Computed values

PBEsol on HSE06 geometries gives Al on Si's site next to Al on Si's site in Si2N2O (Cmc21) (charge 0, spin 1, about C1 symmetry, nucleus: N with 2 Si at 1.76 to 1.77 Å and 1 Al at 1.89 Å, 2.91 Å from the atom with the most spin) a ¹⁴N Fermi contact hyperfine constant of 4.96 MHz, an axial part b of the ¹⁴N hyperfine interaction (A∥ = a_iso + 2b) of 10.7 MHz, a ¹⁴N quadrupole coupling constant e²qQ/h of 2.05 MHz and a Voronoi spin population of the atom of 0.462 electrons.

RPBE ΔSCF on r²SCAN+rVV10 geometries gives a C atom (in C2H5Zn; bonded to 2 H, C and Zn) of the adsorbed product of the step ZnEt2 → ZnEt* + Et* on adsorbate-free Ag(111) (coverage 0.87 per nm²) (remark: its lab check passed, but had no case like this; the product may have lower forms) a C 1s BE (vs. EF, one-point calibration to experiment) of 283.36 eV.

LAK on r²SCAN geometries gives an O atom (bonded to 1 In and 3 Zn; 3.17 Å from the defect) at an O vacancy with one H 3.8 Å away (charge -1; as H on metal; the missing O was bonded to 1 In, 1 Ga and 2 Zn; the metals nearest to the vacant site are Zn at 1.6 Å, In at 1.6 Å, Zn at 2.1 Å, Zn at 2.4 Å and Ga at 2.9 Å) in amorphous 1:1:4 indium-gallium-zinc oxide (remark: such values missed their lab check; a learned potential made the glass; it may ionize in a larger cell; metals trap two of the electrons, and in HSE06 such forms are almost never as stable as charge +1) a ¹⁷O quadrupolar coupling constant C_Q of 2.84 MHz.

rev-vdW-DF2 predicts that the reaction CH3CH(CH3)OH* → CH3CH(CH2)OH* + H* on Ru(0001) precovered with 1.3 dmpd per nm² (1.59 nm² cell, dmpd: 2,4-dimethylpentadienyl) has a length of the breaking C-H bond in the transition state of 1.53 Å, a ν_imag of the transition state (magnitude, slab frozen) of 1001 cm⁻¹, a Q_ads^TS (Bader, net) of -0.20 e and a ZPE correction to Ea,fwd of -0.17 eV.

r²SCAN with semicore states gives an O atom (bonded to 1 In, 1 Ga and 2 Zn at 1.86 to 2.27 Å) in amorphous 1:3:6 indium-gallium-zinc oxide (defect-free, quenched sample 6) (remark: such values missed their lab check; a learned potential made the glass) a ¹⁷O quadrupolar coupling constant C_Q of 1.65 MHz.

r²SCAN predicts that C_i in titanium nitride (Fm-3m) (another low site, C takes a site of N and pushes that atom out, C next to 1 N, host N displaced off the lattice sites, 0.44 Å from the nearest ideal N site) has a C vibrational energy ħω (lowest of three modes, frozen host lattice) of 64 meV, an energy quantum of the second-highest of the three localised carbon vibrations with the host held fixed of 73 meV and a highest C vibrational frequency ħω in the rigid-lattice approximation of 138 meV.

LC-ωPBE-D3(BJ)/SMD//B3LYP-D4 gives the breaking of the Si-N bond of the SiN_x model cluster SiF3-NHSi(NH2)3 by the HF/H3O⁺ pair in water (3 further explicit waters, etchant at 1 mol/L, its parts already together, associative path) (remark: this method missed its lab check; ωB97M-V's Si-N barriers are far below those from measured etch rates) an effective activation Gibbs energy at 25 °C (maximum rise above the lowest preceding minimum, reactants included) of 39.7 kJ mol⁻¹ and a log10 of the per-bond transition state theory rate in s⁻¹ at 25 °C with 1 M preformed etchant complex of 5.8.

GGA-PBEsol gives the band of the antisymmetric deformation of CH3 bonded to Si (6 modes per cell) at the reacting site before the step O-SiMe3* + WF6 → O-WF5* + SiMe3F (earlier: SiMe3(NMe2) binds at O-H and loses NMe2 as HNMe2) on Q³ α-cristobalite SiO2(101) surface (4.9 SiOH nm⁻²) (1.6 nm² cell) (remark: such values missed their lab check in r2SCAN+rVV10) an intensity-weighted mean harmonic frequency of 1389 cm⁻¹.

HSE06 on r²SCAN geometries gives a Ga atom (bonded to 4 O; 4.00 Å from the defect) at interstitial H (charge -1; as H on metal; nearest metals In at 1.7 Å, In at 2.7 Å, In at 2.9 Å, In at 3.3 Å and In at 3.4 Å) in amorphous In-Ga-O with In:Ga = 2:1 (remark: such values missed their lab check; a learned potential made the glass; usually not the lowest form at this charge; includes a lasting rearrangement of the glass) a nuclear quadrupole coupling constant C_Q of ⁷¹Ga of 26.8 MHz.

LAK on r²SCAN geometries gives an O atom (neighbours Zn at 1.92 Å (which has 4 O), Zn at 1.98 Å (4 O), In at 2.12 Å (5 O), In at 2.53 Å (5 O); 2.38 Å from the defect) at an O vacancy with one H 4.1 Å away (charge -1; as H on metal; the missing O was bonded to 2 In and 2 Zn; the metals nearest to the vacant site are Zn at 1.6 Å, In at 1.8 Å, In at 2.5 Å, In at 3.1 Å and Zn at 3.3 Å) in amorphous In-Zn-O with In:Zn = 1:1 (remark: such values missed their lab check; a learned potential made the glass; metals trap two of the electrons, and in HSE06 such forms are almost never as stable as charge +1) a ¹⁷O quadrupolar coupling constant C_Q of 2.68 MHz and an asymmetry ηQ of the quadrupole coupling tensor of 0.53.

binary-encounter-Bethe (BEB) theory on Hartree-Fock orbitals with an ωB97M-V threshold gives gaseous MnOBr (name: bromooxomanganese) (remark: not checked against measurements; its ionization threshold is unsure; spin-contaminated) a total ionisation cross section σ_ion for 12 eV electrons of 0.278 Å².

r²SCAN gives a freestanding 0.42-nm-diameter nanowire oriented along the [110] direction of molybdenum (Im-3m) (4 atoms per repeat) (remark: not checked against measurements) an E − E_bulk per atom at 0 K of 2.836 eV atom⁻¹ and an effective surface energy γ_eff at 0 K (excess energy per nominal area) of 3.06 J/m2.

HSE gives B on Mg's site next to Sc on Mg's site in MgO (Fm-3m) (charge -1, spin 1/2, about Cs symmetry, nucleus: Sc with 6 O at 2.05 to 2.41 Å and 1 B at 2.38 Å, part of the defect, 2.38 Å from the atom with the most spin) (remark: not checked against measurements) an e²qQ/h of ⁴⁵Sc of -16.0 MHz and an asymmetry of the EFG tensor of 0.28.

HSE predicts that an O vacancy in amorphous In-Ga-Sn oxide (In:Ga:Sn = 4:1:1) (remark: a learned potential made the glass; not checked against measurements) has an inter-site standard deviation of the lowest single-step vacancy migration energy, charge +2 of 0.43 eV.

LAK on r²SCAN geometries gives a Zn atom (bonded to 4 O at 1.98 to 2.04 Å) in amorphous In-Zn-O with In:Zn = 1:5 (defect-free, quenched sample 6) (remark: such values missed their lab check; a learned potential made the glass) a zinc-67 quadrupolar coupling C_Q of 15.5 MHz.

ωB97M-V//ωB97X-D3(BJ) predicts that gaseous Co(NO)(thf) (name: nitrosyl(tetrahydrofuran)cobalt) (remark: not checked against measurements; spin-contaminated; a ground state's spin is unsure) has an adiabatic ionisation energy of 5.81 eV.

PBEsol with a finer k-mesh on r²SCAN+rVV10 geometries predicts that a short-circuited Ti(0001)/wurtzite Al0.86B0.14N(0001)/Ti(0001) capacitor (8 cation planes thick, ordered alloy with zigzag chains of the rarer cation, hcp Ti strained to fit the film, single domain) (remark: the same calculation in r2SCAN+rVV10 missed its lab check; an electrode reconstructed; an interface reacted; includes any change in the interface's bonding) has an electron barrier change ΔΦn upon polarization switching (away from the electrode minus toward it) of -0.02 eV.

r²SCAN predicts that amorphous Y2Si2O7 with one added Mo atom (charge +2, mean over cells) (remark: not checked against measurements; a learned potential made the glass; a lower path may be missing) has an Em (10 Å, from lowest-energy site) of 3.41 eV.

transition-state theory with Eckart tunneling on r²SCAN-D4//ωB97X-D3(BJ) predicts that the formation of IrH(Me-amd)I(CO)2 from Ir(Me-amd)(CO)2 and HI by gas-phase oxidative addition (Me-amd: N,N'-dimethylacetamidinate) (remark: the same calculation in ωB97M-V missed its lab check on rates; overstated, as the saddle lies below the reactants; may be far slower at low pressure) has a log10 k at 100 °C (high-pressure limit, k in cm³ molecule⁻¹ s⁻¹) of -11.1, a log10 k at 200 °C (high-pressure limit, k in cm³ molecule⁻¹ s⁻¹) of -11.7, a log10 k at 300 °C (high-pressure limit, k in cm³ molecule⁻¹ s⁻¹) of -12.1 and a log10 k at 400 °C (high-pressure limit, k in cm³ molecule⁻¹ s⁻¹) of -12.3.

r²SCAN predicts that vacancy-assisted Os migration in niobium carbide (Fm-3m) (on Nb's site, paired with a vacancy of Nb) has a q_Bader(Os) at the transition state of 0.63 e, a local magnetic moment on Os in the transition state of 0 μ_B, a transition-state relaxation volume of 3.5 Å^3 and a closest Os-C contact in the saddle-point configuration of 1.99 Å.

HISS gives the Mg_Si–V_Si center in 4H-silicon carbide (on the quasi-cubic site of Si and the quasi-cubic site of Si, net spin 0 μB at charge 0 and 1 μB at charge -1, in a metastable form at charge -1) (remark: the same atoms are lower as another defect; the spin is unsure; may be a broken-symmetry spin state; other motions may carry the capture; such barriers missed their lab check, and real ones can be far lower) a Marcus barrier for electron capture in charge state 0 of 0.69 eV.

r²SCAN on r²SCAN+rVV10 geometries predicts that a Cl atom (bonded to 2 Zn of the surface; Cl-surface Zn 2.25 to 2.47 Å) of the adsorbed product of the step TiCl3* → TiCl2* + Cl* (earlier: TiCl4 dissociates at its bond to Cl) on bare wurtzite ZnO(10-10) (coverage 0.75 per nm²) (remark: the product may have lower forms) has a ground-state q_Bader(Cl) of -0.59 e, a Cl Bader charge (core-hole state, incl. hole charge) of 0.06 e and a gain in QTAIM electron population of the adsorbate due to the core hole (exaggerates the charge transfer) of 0.27.

RPBE predicts that Ni at the Mo(110)/TaN(0001) coincidence interface with N-terminated WC-type TaN (one solute atom per 1.05 nm², matched at 15:14 surface cells, rotated by 0.4°, TaN strained by 1.4% and -0.7%) (remark: not checked against measurements; an idealized interface, with no sites tried inside the TaN) has a min E_seg vs. substitutional solute in bulk Mo (E_seg < 0: segregation favored) of -0.51 eV.

r²SCAN ΔSCF on r²SCAN+rVV10 geometries gives a C atom (bonded to 3 H and C) of intact adsorbed HNEtMe on hydroxylated monoclinic HfO2(-111), with 2.3 terminal OH and 2.3 bridging OH per nm² (coverage 0.76 per nm²) (remark: its lab check passed, but had no case like this) a C 1s BE (vs. E_vac of the adsorbate-free surface, one-point calibration to experiment) of 289.96 eV.

r²SCAN ΔSCF on r²SCAN+rVV10 geometries predicts that a C atom (in C5H5; bonded to H and 2 C; C-C 1.36 to 1.45 Å; one of 2 alike) of the adsorbed product of the step MgCp2 → Mg(C5H5)* + C5H5* on bare (100)-oriented germanium surface with asymmetric dimers in a primitive (2×2) pattern (coverage 0.78 per nm²) (remark: its lab check passed, but had no case like this; the product may have lower forms) has a C 1s BE (vs. E_vac of the adsorbate-free surface, one-point calibration to experiment) of 288.89 eV.

RPBE//rev-vdW-DF2 gives the reaction Hf(CH3O)(MeCp)2(NH3)* → Hf(CH3OH)(MeCp)2(NH2)* on Hf/N-terminated HfN(100) (remark: this method puts whole depositions too far uphill) a ΔE of reaction with adsorbates at infinite separation of 0.43 eV.

DFT-LDA gives polar orthorhombic (Pca21) ZrO2 with La on 6.25% of the cation sites, Sc on 6.25% of the cation sites and compensating vacancies on 3.12% of the O sites (stress-free, one quasi-random Zr28La2Sc2O62 cell) (remark: a more distorted form of the stress-free polar phase is lower) a mean static k value at fixed strain of 26.3, a static dielectric constant for E ∥ a (long axis), clamped cell of 22.0, an εb at fixed strain (static) of 26.2 and a static dielectric constant along the polar c axis at fixed strain of 30.8.

r²SCAN + Kubo-Greenwood on PBEsol geometries predicts that antisite disorder in Zr3Al (Pm-3m) (long-range order parameter 0.00, where 1 is ordered and 0 random, atoms at rest, averaged over directions) (remark: not checked against measurements; a cell changed shape, which a film might not allow) has a residual resistivity ρ0 of 123 μΩ-cm.

r²SCAN+rVV10 predicts that layered hexagonal (held flat) ZnO with Na on 8.33% of the cation sites and compensating vacancies on 4.17% of the O sites (stress-free, one quasi-random Zn44Na4O46 cell) (remark: not checked against measurements) has a ΔE relative to wurtzite of 78.6 meV per formula unit.

RPBE//r²SCAN+rVV10 gives the reaction Zr* + CH3CN(g) → Zr(CH3CN)* at a top Zr atom (originally bonded to 6 F; already out on the surface, 6.4 Å from its lattice site) on F-terminated m-ZrO2(-111) (18.0 F nm⁻²) (in a rebuilt form of the surface, 1.33 nm² cell) (remark: not checked against measurements; includes a rearrangement of the surface; the surface has many rebuilt forms, and lower ones may exist; the surface is metastable, as it has a lower form) an energy change on ligand uptake of -0.12 eV.

rev-vdW-DF2 predicts that the reaction Ir(MeCp)(cod)* + H* → Ir(cod)* + MeCpH* on Ir(100) (MeCpH: 1-methylcyclopentadiene, cod: 1,5-cyclooctadiene) (remark: this method puts whole depositions too far uphill) has a ΔE of reaction with adsorbates at infinite separation of -3.34 eV.

binary-encounter-Bethe (BEB) theory on Hartree-Fock orbitals with an ωB97M-V threshold predicts that gaseous SbH2(SiH3) (name: dihydrido(silyl)antimony) (remark: this method missed its lab check) has a peak electron-impact TICS of 10.1 Å².